Simulation summary

A 2D sheet of rhombohedral ZnSnO3 in R3m, rhombohedral (2-layer stack) was studied in HSE06+D3(BJ) (remark: doubtful), where its electron affinity equals 5.65 eV.

orthorhombic Li4TeSeO8 in P2221, orthorhombic was studied in DFT (PBEsol), where its ε_s equals 9.7.

orthorhombic Hf3Ta4TiSi4 in Amm2, orthorhombic was studied in DFT (PBEsol), where its longitudinal acoustic velocity (polycrystalline average) equals 5.426 km/s, its transverse acoustic velocity v_T in polycrystalline form equals 3.242 km/s and its Debye temperature (elastic) equals 419.7 K.

orthorhombic TaAlB in Cmcm, orthorhombic was studied in DFT (r2SCAN), where its DOS within ~0.2 eV of E_F equals 0.313 states/eV per atom.